Simulation summary

the gas-phase reaction W(OMe)6 → WH(OMe)5 + HCHO by ωB97M(2)//PBE0-D3(BJ) (remark: not checked against measurements) → ΔH$_{rxn}$ at 298 K 186.5 kJ mol⁻¹